First-principles data

Crystal, Case, Functional, Remark, Result
fcc Ir symmetric tilt Σ5 (210)/[001] GB with Mg solute, 1 solute atom per 0.83 nm², RPBE, the same calculation in r2SCAN missed its lab check, "segregation energy at the most stable site, relative to a substitutional site in bulk Ir (negative = favorable segregation) -0.59 eV"
Ru at the coincidence interface of Ir(111) with Ti-terminated TiN(111), "substituting on the most compressed Ir site, one solute atom per 1.02 nm², matched at 16:13 surface cells, rotated by 13.9°, TiN strained by 0.8% and 0.8%", r2SCAN, "not checked against measurements; an idealized interface, with no sites tried inside the TiN", E_seg relative to a substitutional site in bulk Ir (negative if bound) 0.04 eV